SrPtGe in P213
functional: r2SCAN meta-GGA
theoretical band gap Eg: 0.00 eV